DFT results

Formula, Space group, Case, Theory, Remark, Net spin on the atom (in its Voronoi cell) [electrons]
HfO2, Pca21, "fluorine–nitrogen complex (F_O–N_O), charge -1, spin 1/2, on the O site with 3 Hf at a mean 2.10 Å and the O site with 4 Hf at a mean 2.18 Å, about C1 symmetry, nucleus: F with 3 Hf at 2.15 to 2.31 Å, part of the defect, 2.15 Å from the atom with the most spin", PBEsol on HSE06 geometries, this charge is never the stable one; the electron may be partly the host's own, 0.009